{"formula": "Ta6Nb", "sg": "R-3", "case": "(10-11) surface, 8.2 Å film", "xc": "HSE06 hybrid DFT", "E_vac − E_F [eV]": 4.0}
{"formula": "In6N3PAs2", "sg": "P31m", "case": "(10-10) surface, 17.3 Å film", "xc": "r²SCAN+D4", "remark": "doubtful", "E_vac − E_F [eV]": 4.6}
{"formula": "Ca2Pd2Bi", "case": "(100) film, about 8 Å thick (on the ordered crystal's own axes), with Mg for the outermost Ca", "xc": "MS1", "E_vac − E_F [eV]": 3.5}
{"formula": "(110) Ti5Pt4Pd surface", "sg": "P4/mmm", "case": "5.9 Å film", "xc": "DFT (PBEsol)", "E_vac − E_F [eV]": 4.3}
{"formula": "MgZrAl", "case": "(10-10)-oriented film, about 14 Å thick (on the ordered crystal's own axes), with In for the outermost Al", "xc": "DFT (PBEsol)", "E_vac − E_F [eV]": 4.0}
{"formula": "(101) HfTa5Mo4 surface", "sg": "P4/mmm", "case": "9.5 Å film", "xc": "DFT (PBEsol)", "E_vac − E_F [eV]": 3.9}
{"formula": "(101) MnFe2Ni3 surface", "sg": "P4/nmm", "case": "9.9 Å film", "xc": "HSE06 hybrid DFT", "E_vac − E_F [eV]": 4.1}
{"formula": "Fe2CoB2", "sg": "P4/mbm", "case": "(101) surface, 3.8 Å film", "xc": "PBEsol+SOC", "E_vac − E_F [eV]": 4.7}
{"formula": "(100) ErOs2Si2 surface", "sg": "I4/mmm", "case": "4.1 Å film", "xc": "DFT (PBEsol)", "E_vac − E_F [eV]": 4.4}
{"formula": "(100) Y4Sc3 surface", "sg": "I4/mmm", "case": "8.5 Å film", "xc": "HSE06 hybrid DFT", "E_vac − E_F [eV]": 3.1}
{"formula": "Ta2NbAl2", "case": "(100)-oriented film, about 14 Å thick (on the ordered crystal's own axes)", "xc": "rMS-RPBEl", "E_vac − E_F [eV]": 4.2}
{"formula": "(010) Pd4Ni2Ge2Si surface", "sg": "Amm2", "case": "5.4 Å film", "xc": "r2SCAN meta-GGA", "E_vac − E_F [eV]": 4.6}
{"formula": "Ti3Mo2Zn", "case": "(101)-oriented film, about 9 Å thick ({310} on the underlying cubic axes), with V for the outermost Ti", "xc": "r2SCAN meta-GGA", "E_vac − E_F [eV]": 3.6}
{"formula": "V2RhC", "sg": "P63/mmc", "case": "(11-20) surface, 7.1 Å film", "xc": "DFT (PBEsol)", "E_vac − E_F [eV]": 4.1}
{"formula": "Ca6PdAu5", "sg": "Cmmm", "case": "(010) surface, 22.6 Å film", "xc": "r2SCAN meta-GGA", "E_vac − E_F [eV]": 2.9}
{"formula": "(100) LaPdCuSn2 surface", "sg": "P21/m", "case": "9.1 Å film", "xc": "DFT (PBEsol)", "E_vac − E_F [eV]": 4.2}
{"formula": "(010) Y6PSe3S2 surface", "sg": "C2/m", "case": "11.8 Å film", "xc": "r²SCAN+rVV10", "E_vac − E_F [eV]": 2.6}
{"formula": "Ru2Co2NiAl5", "sg": "R-3m", "case": "(11-20) surface, 6.1 Å film", "xc": "HSE12s", "E_vac − E_F [eV]": 4.7}
{"formula": "(100) TiNb5 surface", "sg": "Cmmm", "case": "6.9 Å film", "xc": "HSE06 hybrid DFT", "E_vac − E_F [eV]": 4.7}
{"formula": "Sc2V3O8", "sg": "C2/m", "case": "(100) surface, 14.9 Å film", "xc": "DFT (PBEsol)", "E_vac − E_F [eV]": 1.8}
{"formula": "(11-20) Hf2WTiC4 surface", "sg": "R3m", "case": "7.9 Å film", "xc": "DFT (PBEsol)", "E_vac − E_F [eV]": 3.9}
{"formula": "LaBr2", "case": "Se substituting for Br in a sheet, 1 in 24", "xc": "DFT (PBEsol)", "remark": "doubtful", "E_vac − E_F [eV]": 4.1}
{"formula": "NbMo2Se4Te2", "case": "sheet", "xc": "HSE06 hybrid DFT", "remark": "doubtful: the cell's symmetry or starting geometry may have kept it from a lower structure", "E_vac − E_F [eV]": 5.3}
{"formula": "WSnS2Te2", "sg": "Cm", "case": "ultrathin sheet, 1 layer", "xc": "HSE12s", "remark": "doubtful", "E_vac − E_F [eV]": 5.4}